First-principles data

We ran r²SCAN on La2BaO4 (Cmcm) (remark: without LO-TO splitting) and found that its highest-frequency Γ mode without LO–TO splitting is 516 cm^-1.
When chalcopyrite MgGeP2 is calculated with MACE-MPA-0 (machine-learned potential) (remark: without LO-TO splitting), the highest-frequency Γ mode without LO–TO splitting is 340 cm^-1.
We ran r²SCAN on Al2InYN4 (I-4) (remark: without LO-TO splitting) and found that its highest-frequency Γ mode without LO–TO splitting is 692 cm^-1.
We ran GGA-PBEsol on ordered Sc0.5Al0.5N (I41/amd) (remark: without LO-TO splitting) and found that its highest-frequency Γ mode without LO–TO splitting is 633 cm^-1.
When MoMgN2 (P63/mmc) (+1% strain applied along the [0001] axis) is calculated with GGA-PBEsol (remark: without LO-TO splitting), the highest-frequency Γ mode without LO–TO splitting is 772 cm^-1.
We ran GGA-PBEsol on Sn3Zn7 (C2/m) (remark: without LO-TO splitting) and found that its highest-frequency Γ mode without LO–TO splitting is 211 cm^-1.
When AlGa2N2Sb (P3m1) is calculated with MACE-MPA-0 (machine-learned potential) (remark: without LO-TO splitting), the highest-frequency Γ mode without LO–TO splitting is 573 cm^-1.
When SnZrTe4 (I-4) is calculated with r²SCAN (remark: without LO-TO splitting), the highest-frequency Γ mode without LO–TO splitting is 223 cm^-1.
We ran GGA-PBEsol on PbSnTl2Se3 (Cm) (remark: without LO-TO splitting) and found that its highest-frequency Γ mode without LO–TO splitting is 168 cm^-1.
We ran r²SCAN on Al2TeSe4 (I4/m) (remark: without LO-TO splitting) and found that its highest-frequency Γ mode without LO–TO splitting is 418 cm^-1.
We ran N12 on WHf2N (Immm) (remark: without LO-TO splitting) and found that its highest-frequency Γ mode without LO–TO splitting is 748 cm^-1.
We ran GGA-PBEsol on Lu2SSe2 (Immm) (remark: without LO-TO splitting) and found that its highest-frequency Γ mode without LO–TO splitting is 275 cm^-1.